When tetragonal RbHoTe4 in P4/nbm, #125 is calculated with r2SCAN+U, the bulk modulus is 29 GPa. We ran r²SCAN on SrAl9ZrO15(BO3) in P63 and found that its bulk modulus is 212 GPa. When cubic V4Co2N in Fd-3m, #227 is calculated with r²SCAN, the bulk modulus is 240 GPa. When cubic LiRuIn2 in Fm-3m, #225 is calculated with r2SCAN+rVV10, the bulk modulus is 111 GPa. We ran r²SCAN on orthorhombic YScO3 in Pnma, #62 and found that its bulk modulus is 178 GPa. We ran r2SCAN+rVV10 on monoclinic AgGeSiP3 in Cm, #8 and found that its bulk modulus is 89 GPa. When monoclinic InGa2Te3 in C2/m, #12 is calculated with LDA, the bulk modulus is 26 GPa. We ran r²SCAN on rhombohedral La3ErO6 in R-3, #148 and found that its bulk modulus is 127 GPa. We ran r2SCAN+rVV10 on trigonal Sc3Sb2Se in P-3m1, #164 and found that its bulk modulus is 76 GPa. When Ag6Zn7 in I4/mmm is calculated with r²SCAN, the bulk modulus is 108 GPa. We ran r²SCAN on LaCo5Ge3 in Pnma and found that its bulk modulus is 115 GPa. When tetragonal Cu2TeBr in P4mm, #99 is calculated with r²SCAN, the bulk modulus is 15 GPa.